First-principles data

Calculations on a neutral Ga-on-Al antisite (site 1 of 2) in GaAl3Sb4 (Pmm2) (32-atom cell, from the pure elements) with PBEsol+D3(BJ) (remark: doubtful: it includes the strain energy of another functional's geometry) yield a defect formation energy of -0.06 eV. With DFT-r2SCAN, we obtain for the (001) YIr4Ge6 surface (I-42m) (8.9 Å film) a N(E) within ~0.2 eV of E_F of 0.349 states/eV per atom. With DFT-r2SCAN, we obtain for the Hf_Ti defect in Zr2TiGa2 (C2/m) (1 in 7) a N(E) within ~0.4 eV of E_F of 0.855 states/eV per atom. With PET-OMat-S (machine-learned potential), we obtain for the Au_Ni defect in Fe4NiAl5 (P4/mmm) (1 in 4) an energy of substitution of 0.70 eV. Calculations on the Pd_Rh defect (site 1 of 2) in La8Rh5Co (I-4) (1 in 10) with DFT-HSE06 yield a N(E) within ~0.4 eV of E_F of 0.456 states/eV per atom. Calculations on the neutral V_Al defect (next to 10 Al and 1 Co) in FeCoAl12 (Amm2) (28-atom cell) with DFT-r2SCAN yield an average outward movement of the atoms coordinating the defect site of -0.085 Å and a maximum change in position of a host atom of 0.280 Å. With DFT-r2SCAN, we obtain for Zr4AsSe2S3 (C2/m) an E_f of -1.64 eV atom⁻¹. With DFT-r2SCAN, we obtain for InAlBP3 (P3m1) a directional harmonic mean hole mass ⟨1/m_h*⟩⁻¹ of 0.274 mₑ. Calculations on the (11-20) NiCuF6 surface (R-3) (9.7 Å film) with HSEsol (remark: doubtful: this k-mesh is coarse for a metal) yield an electron affinity of 8.73 eV. Calculations on HfCo3Al2 (P-3m1) with DFT-PBEsol yield a N(E) within ~0.4 eV of E_F of 0.552 states/eV per atom, a spin polarisation near the Fermi level of 25.61 % and a maximum spin magnetic moment on a single atom of 0.432 Bohr magnetons. With PET-OMat-S (machine-learned potential), we obtain for SnPbSi4Ge6 (C2) a bulk modulus B_0 of 58 GPa. Calculations on Mn2ZnO6 (P-31m) with PET-OMat-S (machine-learned potential) yield a Hill shear modulus of 61.73 GPa, an aggregate Young's modulus Y (VRH) of 160.4 GPa, an elastic constant C11 of 262.1 GPa, an elastic constant C12 of 111.1 GPa, an elastic constant C13 of 84.29 GPa and an elastic constant C33 of 161.8 GPa. Calculations on the neutral V_Pd defect (site 3 of 4) in MnPd9Ga2 (P4/mmm) (48-atom cell) with DFT-r2SCAN (remark: not the ground state) yield an average outward movement of the atoms coordinating the defect site of -0.063 Å and a maximum change in position of a host atom of 0.116 Å. With DFT-PBEsol, we obtain for the (010) Mn2Fe3Al3 surface (Immm) (7.9 Å film) (remark: doubtful) a net magnetic moment μ of 0.36 μB per atom. With DFT-HSE06, we obtain for the Al_Ge defect in stannite Cu2ZnGeSe4 (1 in 4) (remark: doubtful: it includes the strain energy of another functional's geometry) an energy of substitution of -1.17 eV. Calculations on a two-dimensional structure of TiSnPtS6 (R3) (3 layers) with HSE06+D3 (remark: doubtful: the cells may differ in a second way, such as a distortion that only some of them made, so their differences needn't come from the stated change) yield a theoretical direct gap E_g,dir of 1.902 eV. Calculations on the neutral V_Ti defect in TiCo3Al2 (Cmmm) (36-atom cell, from the pure elements) with DFT-PBEsol yield a defect formation energy of 3.22 eV. Calculations on TaIrCo6 (P4/mmm) with PBEsol+DMFT yield a largest local d moment surviving at long times in the paramagnet of 0.523 Bohr magnetons and a highest instantaneous on-site magnetic moment of the d electrons of 1.562 Bohr magnetons. Calculations on the (11-20) surface of Hf2TaC2N (P3m1) (8.0 Å film) with optB88-vdW yield a N(E) within ~0.2 eV of E_F of 0.423 states/eV per atom. With DFT-HSE06, we obtain for the N_O defect (next to 1 Mg and 2 Ni) in Mg2Ni3O8 (C2/m) (1 in 16) (remark: doubtful: it includes the strain energy of another functional's geometry) an energy of substitution of 3.45 eV. With DFT-PBEsol, we obtain for Y2Sc8AlGaN12 (Cm) (remark: doubtful: it relaxed to a cell whose proportions differ from the given one's by over 8%) a Hill shear modulus of 135.2 GPa, an aggregate Young's modulus Y (VRH) of 332.8 GPa, a mixing energy relative to YSc4GaN6 and YSc4AlN6 in the P3m1 structure of 0.180 meV per atom, a Voigt-Reuss-Hill Poisson ratio ν_VRH of 0.231, an aggregate compressional wave velocity V_P of 8.858 km/s and an aggregate shear-wave velocity V_S of 5.239 km/s. With HISS, we obtain for Rh5Zn4Si (P4/mmm) a theoretical band-gap energy of 0.00 eV. With DFT-HSE06, we obtain for the Pb_Mg defect in MgRh2Bi4 (R-3m) (1 in 4) a N(E) within ~0.4 eV of E_F of 0.400 states/eV per atom. Calculations on the neutral Si_Ni defect in Rh4NiSi2 (R-3m) (28-atom cell) with DFT-HSE06 yield a N(E) within ~0.4 eV of E_F of 0.416 states/eV per atom. With DFT-PBEsol, we obtain for the (101) Hf4FeSi surface (P4/mcc) (4.1 Å film) a surface energy per unit area of 2.13 J m-2. With DFT-PBEsol, we obtain for the (110) surface of Fe5Al4Si (P4/mmm) (6.0 Å film) a net magnetic moment μ of 0.67 μB per atom. With HISS+SOC, we obtain for the (110) SrPtO3 surface (Cmcm) (9.2 Å film) an ionisation energy of 6.30 eV. With DFT-r2SCAN, we obtain for the Ge_Al defect (site 1 of 2) in GaAl4As3Sb2 (I-4m2) (1 in 20) (remark: doubtful) an energy of substitution of 1.68 eV. Calculations on the (101) Cs2TeCl4I2 surface (I4/mmm) (12.5 Å film) with DFT (LDA) (remark: doubtful: it includes the strain energy of another functional's geometry) yield a surface energy per unit area of 0.09 J m-2. Calculations on the neutral In_Pt defect in Pt3In8Ga (Pm-3m) (24-atom cell, from the pure elements) with optB88-vdW (remark: doubtful: it includes the strain energy of another functional's geometry) yield a defect formation energy of 2.39 eV. Calculations on Cd8S6TeSe (Pm) with Stillinger-Weber (force field) yield a bulk modulus B_0 of 58 GPa. Calculations on PdPt5Cu4 (P2/m) with DFT-r2SCAN (remark: doubtful: it includes the strain energy of another functional's geometry) yield a mixing energy relative to Pt3Cu2 and Pd3Cu2 in the R-3m structure of -19.67 meV per atom.